Simulation summary

Task: estimate the DFT-r2SCAN result for an O vacancy holding one H (charge -1; with two electrons trapped on metals) in low-density a-InGaZnO4 (ρ = 5.24 g/cm³) (remark: not checked against measurements; a learned potential made the glass; with the core hole its sign may differ; some sites may ionize in a larger cell; some sites include a lasting rearrangement of the glass; most sites are probably less stable than at charge +1).
Answer: 1σ spread of the initial-state O 1s core-level shift over 30 defect sites, each averaged over all O within 4 Å of the defect, referenced to the same atoms without the defect 0.11 eV